DFT results

Within OFR2, the neutral V_O defect in rock-salt CeO (cerium-rich, 32 atoms/cell) (remark: doubtful: it includes the strain energy of another functional's geometry) is found to have a formation energy of 0.92 eV. Within vdW-DF3-opt2, the neutral V_Al defect in ScAuAl (P-62c) (36-atom supercell, elemental reference states) (remark: doubtful: it includes the strain energy of another functional's geometry) is found to have a formation energy of 2.05 eV. The neutral V_Br defect (site 1 of 2) in WTlOBr₄ (C2/m) (28-atom supercell, elemental reference states) was studied in DFT (PBEsol) (remark: doubtful: it includes the strain energy of another functional's geometry), where its formation energy equals 2.40 eV. Within r2SCAN meta-GGA, a neutral C-on-Si antisite (site 5 of 12) in Si6C (R3m) (42-atom cell, Si-rich) is found to have a formation energy of -1.64 eV. Within vdW-DF-cx, a neutral Al-on-Cu antisite in ScCu2Al (Fm-3m) (32-atom cell, from the pure elements) (remark: doubtful: it includes the strain energy of another functional's geometry) is found to have a formation energy of 0.25 eV. Within r2SCAN meta-GGA, the neutral V_Si defect (site 6 of 8) in GeSi₄C₂ (Cm) (42-atom supercell, elemental reference states) (remark: doubtful) is found to have a formation energy of -1.08 eV. A neutral Mn-on-Cu antisite in CuMn2Se4 (Fd-3m) (28-atom cell, from the pure elements) was studied in r2SCAN+rVV10 (remark: doubtful: it includes the strain energy of another functional's geometry), where its formation energy equals -0.97 eV. A neutral Al vacancy (next to 6 Al, 3 Ga and 3 Zn) in Zn2Ga2Al3 (P-1) (28-atom cell, from the pure elements) was studied in DFT-LDA (remark: doubtful: it includes the strain energy of another functional's geometry), where its formation energy equals 0.43 eV. Within HSE06 hybrid DFT, the neutral Oᵢ defect in TiNbV (P4/nmm) (24-atom supercell, elemental reference states) (remark: doubtful: it includes the strain energy of another functional's geometry) is found to have a formation energy of -3.32 eV. Within DFT (PBEsol), a neutral Zr vacancy (site 1 of 2) in Zr3Pd12In (P4/mmm) (32-atom cell, from the pure elements) is found to have a formation energy of 4.97 eV. Within BLYP, the neutral Sb_Ir defect (next to 6 La and 3 Sb) in LaIrSb (P31m) (27-atom supercell, elemental reference states) (remark: doubtful: it includes the strain energy of another functional's geometry) is found to have a formation energy of 2.73 eV. Within DFT (PBEsol), the neutral Oᵢ defect in FrHO (Cmc2₁) (36-atom supercell, elemental reference states) is found to have a formation energy of 2.33 eV.